LaNi2As2 in P4/nmm, Si substituting for As (5-fold site), 25% Si by DFT (LDA) → N(E) within ~0.4 eV of E_F 0.540 states/eV per atom